gas-phase dissociation C6HF5⁺ → C6HF4 (SMILES Fc1[c]cc(F)c(F)c1F) + F⁺, parent molecule: pentafluorobenzene | ωB97M-V//ωB97X-D3(BJ) (remark: not checked against measurements) | dissociation energy D_0: 13.40 eV